DFT results

## carbon-containing Σ75 asymmetric boundary (3 -4 0)/(2 -11 10) (52.2° misorientation) in RuAl (CsCl type), most stable arrangement found, 1.5 solute atoms per nm²
DFT-PBEsol results
remark: not checked against measurements
segregation energy from its most stable site in bulk RuAl (negative if bound) (mean per solute atom): -1.45 eV